Calculated properties

- In2NP (Cm): PBEsol+D3 ΔEf -0.1 eV/atom
- triclinic TaNbSe5 (P1): GGA-PBEsol ΔEf -0.5 eV/atom